First-principles data

compound  space group  theory  linear thermal expansion coefficient α_c at 300 K calculated with a machine learning interatomic potential [×10⁻⁶ K⁻¹]
Y₈CP₆  #225  a learned potential, quasi-harmonic to first order, on a structure that the potential relaxed and DFT didn't  7.7
Sc₃TaS₇  #66  a learned potential, quasi-harmonic to first order, on a structure that the potential relaxed and DFT didn't  9.8
Sc₈O  #164  a learned potential, quasi-harmonic to first order, on a structure that the potential relaxed and DFT didn't  15.6
MgAl2S4  Cmcm  a learned potential, quasi-harmonic to first order, on a structure that the potential relaxed and DFT didn't  3.4
Pt₄Cu₃Sn  #166  a learned potential, quasi-harmonic to first order, on a structure that the potential relaxed and DFT didn't  12.6